Pt$_{2}$NiMo (Pmmn, #59); r2SCAN meta-GGA; heat of formation: -0.3 eV atom⁻¹
Sr$_{2}$Li$_{3}$C$_{6}$O$_{6}$N$_{6}$F (P6$_{3}$/m, #176); r2SCAN meta-GGA; heat of formation: -1.5 eV atom⁻¹